Simulation summary

Crystal & Space group & Theory & Energy of formation [eV per atom] \\
\hline
cubic GeMg₂Se₄ & #227 & PBEsol & -0.73 \\